DFT results

* GaAlAsSb (space group Pm, No. 6): LAK (remark: doubtful: it includes the strain energy of another functional's geometry) formation enthalpy -0.34 eV/atom
* YHfRu$_2$ (space group P4/mmm, No. 123), (001) biaxial strain, ε = -3.6%: PBE a-axis lattice constant 3.185 Å, unit cell dimension c 6.919 Å, mass per unit volume 11.11 g cm⁻³, average nearest-neighbour interatomic distance 2.798 Å, shortest bond length from Y to its first coordination sphere 2.929 Å, longest Y–neighbour distance in the first coordination sphere 3.460 Å
* γ-TiAl (space group P4/mmm), on the lattice of TiGa: r2SCAN bulk modulus B 140 GPa [measured: unstrained TiAl (γ, P4/mmm): bulk modulus 111 GPa]
* Hg$_2$ZnS$_2$Se (space group P3m1, No. 156), at the lattice parameters of Cd$_2$ZnS$_2$Se: PBE (remark: doubtful) C$_{44}$ 16.11 GPa, polycrystalline Poisson's ratio ν (Hill average) 0.369, polycrystalline longitudinal sound velocity 3.425 km/s, polycrystalline transverse sound velocity 1.561 km/s, θ$_D$ from the mean sound velocity 178.6 K